Simulation summary

When the band of the Si-H stretch of SiH bonded to three C (one mode per cell) at the reacting site before the step SiH2(g) + H* → SiH3* (at a surface Si atom at a step's edge; with very narrow terraces) on H-covered 4H-SiC(000-1) with bilayer steps (2.6 nm² cell) is calculated with DFT-PBEsol, the mean bond distance of the stretching bonds is 1.512 Å.

When ion-pair production in the gas phase (e + Hf(SiCl₃)Cl₃ → HfCl₃⁺ + SiCl₃⁻ + e) is calculated with B2GP-PLYP-D3(BJ)//ωB97X-D3(BJ) (remark: not checked against measurements), the thermodynamic threshold energy at 0 K is 7.79 eV.

When the reaction Si-O + H2O → Si-OH + H-O of one molecule with one Si-O bond in glassy MgSiO₃ (for cleavage of one typical Si–O bond of length 1.62 Å, Si center bound to 4 O, departing O bound to 1 Si and 2 Mg, angles at O of 98° and 130° to the bond) is calculated with transition-state theory on r2SCAN+rVV10 (remark: not checked against measurements; a learned potential made the glass; other bonds change too; may be several orders of magnitude too high; the search is unsure in glasses with a metal; rough, as the saddle's unstable mode wasn't resolved; the attacked bond doesn't fully break; no tunnelling or back reaction), the common logarithm of the rate per bond in s⁻¹ at sorption equilibrium with 1 bar of gas at 25 °C is -34.8.

When the gas-phase dissociative ionization e⁻ + FeCpCl(CO)2 → FeCl(CO)2⁺ + Cp + 2 e⁻ is calculated with ωB97M-V//ωB97X-D3(BJ) (remark: not checked against measurements), the thermodynamic threshold energy at 0 K is 10.32 eV.